Simulation summary

Task: estimate the DFT-r2SCAN result for an O atom (bonded to 2 In and 1 Ga; 2.60 Å from the defect) at an O vacancy (charge 0; the missing O was bonded to 1 In, 1 Ga and 1 Zn; nearest metals Ga at 1.5 Å, Zn at 1.7 Å, In at 2.1 Å, Ga at 2.8 Å and Ga at 3.3 Å) in low-density a-InGaZnO4 (ρ = 5.53 g/cm³) (remark: such values missed their lab check; a learned potential made the glass).
Answer: ¹⁷O QCC (C_Q) 5.61 MHz and asymmetry parameter η of the electric field gradient tensor 0.32

Task: estimate the DFT-r2SCAN result for an O atom (bonded to 4 In at 2.10 to 2.21 Å) (the higher in coupling of 2 such) in amorphous In2O3 (defect-free, quenched sample 4) (remark: such values missed their lab check; a learned potential made the glass).
Answer: ¹⁷O QCC (C_Q) -1.22 MHz and asymmetry parameter η of the electric field gradient tensor 0.65

Task: estimate the LAK on r2SCAN geometries result for an O atom (bonded to 1 In, 1 Ga and 2 Zn; 2.89 Å from the defect) at an O vacancy holding one H (charge +1; as H on metal; the missing O was bonded to 2 In, 1 Ga and 1 Zn; nearest metals Zn at 2.0 Å, In at 2.1 Å, Ga at 2.3 Å, In at 2.5 Å and Zn at 3.2 Å) in amorphous 3:1:2 indium-gallium-zinc oxide (remark: such values missed their lab check; a learned potential made the glass).
Answer: ¹⁷O QCC (C_Q) -1.89 MHz

Q: What does HSE06 on r2SCAN geometries give for an O atom (bonded to 4 In; 2.90 Å from the defect) at interstitial H (charge -1; as H on metal; nearest metals Ga at 1.5 Å, In at 2.3 Å, In at 2.5 Å, In at 3.3 Å and Ga at 3.4 Å) in amorphous In-Ga-O with In:Ga = 3:1 (remark: such values missed their lab check; a learned potential made the glass; usually not the lowest form at this charge; includes a lasting rearrangement of the glass)?
A: The ¹⁷O QCC (C_Q) is 1.91 MHz.